Simulation summary

Calculations on tetragonal BaO2 [I4/mmm] (-3% uniaxial strain along [100], other dimensions held) with DFT-r2SCAN yield a strain-induced change in total energy of 7.477 meV atom⁻¹ and a uniaxial stress (tension positive) of -4.470 GPa.

Calculations on FeV3 [#223] (-2.25% (001) biaxial strain, out-of-plane dimension fixed) with PET-OMat-S (machine-learned potential) yield a strain-induced change in total energy of 21.99 meV atom⁻¹ and a ⟨σ_∥⟩ (tension positive) of -13.17 GPa.

With MACE-MPA-0 (machine-learned potential), we obtain for Zn4MgSeTe4 [#44] (+2.4% strain along the [001] axis, no transverse cell relaxation) a strain-induced change in total energy of 3.105 meV atom⁻¹ and a uniaxial stress (tension positive) of 1.394 GPa.

Calculations on SnGeSe4 [C2] (-3% uniaxial strain along [100]) with vdW-DF2 yield a strain-induced change in total energy of 1.577 meV atom⁻¹ and a uniaxial stress (tension positive) of -0.543 GPa.

Calculations on Sc2Sr3O5S [#123] (+2.25% (001) biaxial strain, out-of-plane dimension fixed) with PET-MAD-S 1.6 (machine-learned potential) yield a strain-induced change in total energy of 13.47 meV atom⁻¹ and a ⟨σ_∥⟩ (tension positive) of 5.626 GPa.

With DFT-PBEsol, we obtain for GaBP2 [#156] ((0001) in-plane biaxial strain of -1.5%) a strain-induced change in total energy of 5.581 meV atom⁻¹ and a ⟨σ_∥⟩ (tension positive) of -3.967 GPa.

Calculations on Cu3SbS4 [P-43m] (+2.4% uniaxial strain along [111]) with DFT-HSE06 yield a strain-induced change in total energy of 3.703 meV atom⁻¹ and a uniaxial stress (tension positive) of 2.491 GPa.

Calculations on cubic CdSe [#216] (-1.5% uniaxial strain parallel to [110]) with DFT-PBEsol yield a strain-induced change in total energy of 0.884 meV atom⁻¹ and a uniaxial stress (tension positive) of -0.672 GPa.

With GFN1-xTB (tight binding), we obtain for SiGe [#4] (-2% uniaxial strain parallel to [100]) a strain-induced change in total energy of 3.442 meV atom⁻¹ and a uniaxial stress (tension positive) of -2.598 GPa.

Calculations on tetragonal scheelite VBiO4 ((001) in-plane biaxial strain of -1%) with r2SCAN+D3(BJ)-ATM yield a strain-induced change in total energy of 1.905 meV atom⁻¹ and a ⟨σ_∥⟩ (tension positive) of -2.444 GPa.

Calculations on ZnAl2O4 spinel [Fd-3m] (-3% biaxial strain in the (110) plane, other dimensions held) with rigid-ion Morse (force field) yield a strain-induced change in total energy of 29.59 meV atom⁻¹ and a ⟨σ_∥⟩ (tension positive) of -18.06 GPa.

Calculations on ZnMg3O4 [#187] (+2% uniaxial strain parallel to [11-20]) with DFT-r2SCAN yield a strain-induced change in total energy of 1.315 meV atom⁻¹ and a uniaxial stress (tension positive) of 1.910 GPa.

With PET-OMAD-S (machine-learned potential), we obtain for ScLiK2I2Br4 [#87] ((110) in-plane biaxial strain of +0.75%) a strain-induced change in total energy of 0.380 meV atom⁻¹ and a ⟨σ_∥⟩ (tension positive) of 0.259 GPa.

Calculations on B4N2PAs [#160] (+1.6% uniaxial strain parallel to [11-20]) with DFT-r2SCAN yield a strain-induced change in total energy of 1.977 meV atom⁻¹ and a uniaxial stress (tension positive) of 4.300 GPa.

With DFT-r2SCAN, we obtain for AlGaAsSb [#26] ((100) in-plane biaxial strain of +1%) a strain-induced change in total energy of 2.215 meV atom⁻¹ and a ⟨σ_∥⟩ (tension positive) of 1.359 GPa.

With AM05, we obtain for SrLiNaSiO4 [#82] ((001) in-plane biaxial strain of -2%) a strain-induced change in total energy of 4.373 meV atom⁻¹ and a ⟨σ_∥⟩ (tension positive) of -2.901 GPa.

Calculations on ZrNiF6 [#225] ((001) in-plane biaxial strain of +0.75%) with PET-OMat-S (machine-learned potential) yield a strain-induced change in total energy of 1.206 meV atom⁻¹ and a ⟨σ_∥⟩ (tension positive) of 1.521 GPa.

With DFT-PBEsol, we obtain for LiAgNaSb [#186] ((0001) in-plane biaxial strain of -1%) a strain-induced change in total energy of 1.279 meV atom⁻¹ and a ⟨σ_∥⟩ (tension positive) of -0.982 GPa.

Calculations on Cs5H3F2 [#12] (+2.4% (001) biaxial strain, out-of-plane dimension fixed) with DFT-r2SCAN yield a strain-induced change in total energy of 3.619 meV atom⁻¹ and a ⟨σ_∥⟩ (tension positive) of 0.761 GPa.

With vdW-DF-cx, we obtain for Hf2CN4 [#164] (+2% uniaxial strain parallel to [0001]) a strain-induced change in total energy of 4.070 meV atom⁻¹ and a uniaxial stress (tension positive) of 5.405 GPa.

Calculations on SnSi5 [#156] ((0001) in-plane biaxial strain of -1.5%) with MACE-MPA-0 (machine-learned potential) yield a strain-induced change in total energy of 4.877 meV atom⁻¹ and a ⟨σ_∥⟩ (tension positive) of -2.303 GPa.

Calculations on CuS [#186] ((0001) in-plane biaxial strain of -2.4%) with DFT-PBEsol (remark: doubtful) yield a strain-induced change in total energy of 7.359 meV atom⁻¹.

With AM05, we obtain for Cd3STe2 [#44] ((001) in-plane biaxial strain of -1%) a strain-induced change in total energy of 0.848 meV atom⁻¹ and a ⟨σ_∥⟩ (tension positive) of -0.427 GPa.

Calculations on AsSeCl [P3m1] (-1.5% biaxial strain in the (0001) plane) with vdW-DF-C09 yield a strain-induced change in total energy of 3.472 meV atom⁻¹ and a ⟨σ_∥⟩ (tension positive) of -1.654 GPa.

With DFT (LDA), we obtain for AgBS2 [#15] ((001) in-plane biaxial strain of -3%) a strain-induced change in total energy of 11.58 meV atom⁻¹ and a ⟨σ_∥⟩ (tension positive) of -3.428 GPa.

Calculations on SnSb2Te4 [#166] ((0001) in-plane biaxial strain of +1.2%) with BEEF-vdW yield a strain-induced change in total energy of 1.862 meV atom⁻¹ and a ⟨σ_∥⟩ (tension positive) of 0.704 GPa.

Calculations on SnCaS2 [#123] ((001) in-plane biaxial strain of -1.5%) with SevenNet-0 (machine-learned potential) yield a strain-induced change in total energy of 3.644 meV atom⁻¹ and a ⟨σ_∥⟩ (tension positive) of -1.649 GPa.

With WC, we obtain for ZnMgSe2 [#115] ((001) in-plane biaxial strain of +2.25%) a strain-induced change in total energy of 4.131 meV atom⁻¹ and a ⟨σ_∥⟩ (tension positive) of 1.155 GPa.

With PET-OMat-S (machine-learned potential), we obtain for CdZn2HgSSe3 [#8] ((001) in-plane biaxial strain of -1.5%) a strain-induced change in total energy of 2.589 meV atom⁻¹ and a ⟨σ_∥⟩ (tension positive) of -1.083 GPa.

With DFT-PBEsol, we obtain for YNbO4 [I41/amd] (+1.5% shear strain between [100] and [001]) a strain-induced change in total energy of 0.307 meV atom⁻¹ and a tangential stress of 0.455 GPa.

Calculations on Ca5B3O9F [Cm] (+0.75% uniaxial strain along [010]) with MACE-MPA-0 (machine-learned potential) yield a strain-induced change in total energy of 0.258 meV atom⁻¹ and a uniaxial stress (tension positive) of 0.841 GPa.

With DFT-r2SCAN, we obtain for Cu2AgPS4 [#31] ((001) in-plane biaxial strain of -0.8%) a strain-induced change in total energy of 1.013 meV atom⁻¹ and a ⟨σ_∥⟩ (tension positive) of -1.104 GPa.